Computed values

| formula | space group | system | method | remark | N(E) within ~0.4 eV of E_F [states/eV per atom] |
|---|---|---|---|---|---|
| Cd5 Hg1 Te6 | C2/m, monoclinic | P = 4 GPa | PW91 | doubtful | 0.298 |
| Cr1 Hf1 N2 | P-6, hexagonal | - | r2SCAN meta-GGA | not the ground state; doubtful | 0.433 |